DFT results

With r2SCAN meta-GGA, we obtain for interstitial H in amorphous In2O3 (in cells of 150 atoms) (charge state -1, H forms a hydroxyl on an O with three In neighbours (2.18, 2.23, 2.24 Å), nearest other O 1.62 Å from H) (remark: a learned potential made the glass; this method's wavenumbers just missed their lab check) a harmonic O–H bond-stretching wavenumber of 3289 cm⁻¹, an O–H bond length of 0.984 Å and a Bader charge on H of 0.58 e.